{"formula": "clean (0001) facet of Ru", "case": "reaction Ru(dmbd)(CO)3 → Ru(dmbd)(CO)2* + CO* (Ru(dmbd)(CO)3 = tricarbonyl(2,3-dimethylbutadiene)ruthenium) at a full inhibitor layer of acetic acid (bound by AcOH → C2H3O2* + ½ H2; 7.6 per nm²), less one molecule per cell,, supercell area of 1.57 nm²", "xc": "r2SCAN+rVV10", "remark": "not checked against measurements; a higher saddle may lie on the way; from a constrained structure, not a true saddle; the inhibitors move aside, over an unknown barrier", "transition-state energy (relative to the separated reactants) [eV]": 1.36, "activation barrier (from the adsorbed state) [eV]": 1.90}